With PBEsol, we obtain for Cr3Mo4 (I4/mmm, #139) an atomic volume of 13.6 Å³/atom.
Calculations on AgCoHf4 (P4/mmm, #123) with MACE-MPA-0 (machine-learned potential) yield an atomic volume of 19.1 Å³/atom.